We ran HSEsol on AgInS2 [R-3m, No. 166] and found that its calculated bandgap is 0.81 eV. Experimentally, AgInS2 (phase not stated) has a band gap of 1.87 eV (approximate).
When NiHf(BO3)2 [R-3] is calculated with r²SCAN+U, the G-modulus is 88 GPa and the tensile modulus is 225 GPa.
When Sb2SiS6 [Pnn2, No. 34] is calculated with r²SCAN+rVV10, the enthalpy of formation is -0.39 eV per atom.
When Ca2Ti [P2/c, No. 13] is calculated with optB86b-vdW, the enthalpy of formation is 0.48 eV per atom.
We ran DFT (r2SCAN) on the (20-21) surface of GdFe3B2 [P6/mmm] (remark: perhaps lowered by a distortion) and found that its surface energy γ is 2.04 J m-2.
We ran PBEsol+DMFT at 600 K, paramagnetic on Ta2VO6 [P42/mnm] (double counting: following, bands: pbesol, kelvin: 600) and found that its Eg (DMFT, paramagnetic) is 2.2 eV, its largest long-time local moment (z component, paramagnetic DMFT) is 2.91 μ_B and its largest DMFT instantaneous local moment m_inst along the spin quantisation axis is 3.00 μ_B.
When In2VAsSe6 [P21/m, No. 11] is calculated with r²SCAN+rVV10, the cell volume per atom is 24.8 Å³/atom.
When Sc2NiCu (321) [Pm-3m, No. 221] (spin-unpolarized) is calculated with DFT (r2SCAN), the surface energy γ is 1.52 J m-2.
We ran DFT (r2SCAN) on Mn3FeAl11 [P1] (no spin) and found that its density is 4.22 g/cm³ and its E_coh is 3.78 eV per atom.
When CaFe8In4V2O24 [C2, No. 5] is calculated with r²SCAN+U, the maximum on-site magnetic moment is 3.93 μ_B, the saturation magnetization is 0.00 T and the E(lowest non-FM order) − E(FM) is -188 meV per magnetic atom.
When Cs4SiBr3 [P-42m, No. 111] is calculated with DFT (r2SCAN), the enthalpy of formation is -1.49 eV per atom.
When CaNi2Si2 (001) [I4/mmm, No. 139] (spin-unpolarized) is calculated with DFT (r2SCAN), the surface energy γ is 1.41 J m-2.
When Nb2MnCoSi2 [Pmc21, No. 26] is calculated with DFT (r2SCAN), the G-modulus is 117 GPa and the tensile modulus is 293 GPa.
When β-CoSn3 is calculated with DFT (r2SCAN), the enthalpy of formation is 0.09 eV per atom.
When ZnMo6N6 [Fm-3m, No. 225] is calculated with DFT (r2SCAN), the bulk modulus B is 314 GPa.
We ran DFT (r2SCAN) on K4BN2Cl [P21, No. 4] and found that its cell volume per atom is 23.3 Å³/atom.
When Li2BeO2 [P42/nmc, No. 137] is calculated with hybrid DFT (HSE06), the calculated bandgap is 7.20 eV.
We ran DFT (r2SCAN) on AlB8 [P21/c, No. 14] and found that its enthalpy of formation is -0.02 eV per atom.
When the (010) surface of SrO2 [Cmmm] is calculated with DFT (r2SCAN), the ionization energy is 4.92 eV.
We ran DFT (r2SCAN) on CoPt4Al3 [I4/mmm, No. 139] and found that its G-modulus is 88 GPa and its tensile modulus is 232 GPa.
We ran r²SCAN+rVV10 on Pb3InSe3Br (221) [Pm-3m, No. 221] and found that its surface energy γ is 0.26 J m-2.
When InC2 [C2/m, No. 12] is calculated with r²SCAN+rVV10, the enthalpy of formation is 0.03 eV per atom.
When Be2Mo2BN5 [R3m, No. 160] is calculated with hybrid DFT (HSE06), the calculated bandgap is 2.05 eV.
We ran DFT (r2SCAN) on CoSnSi2 [P-3m1, No. 164] and found that its enthalpy of formation is -0.22 eV per atom.
When GeSb2Se6 [P21/m, No. 11] is calculated with r²SCAN+rVV10, the net magnetization is 0.00 μ_B/atom.
When Ag2Ir2O5 [C2/m] is calculated with DFT (r2SCAN), the net magnetization is 0.00 μ_B/atom.
We ran DFT (r2SCAN) on the (001) surface of Hf3Cr3Si3H2 [Pmmn] and found that its work function Φ is 3.61 eV.
We ran DFT (r2SCAN) on Sc2Sn [P63/mmc, No. 194] and found that its enthalpy of formation is -0.64 eV per atom.
When spinel CoCr2O4 [Fd-3m] is calculated with r²SCAN+U, with HSE06's ε∞, the highest zone-centre vibrational frequency including the LO shift is 712 cm-1.
When CrVO4 [P41] is calculated with r²SCAN+U, the net magnetization is 0.50 μ_B/atom.
We ran r²SCAN+U on B1 MnO and found that its net magnetization is 0.00 μ_B/atom.
When Tm2S3 [C2/m, No. 12] is calculated with DFT (r2SCAN), the G-modulus is 25 GPa and the tensile modulus is 68 GPa.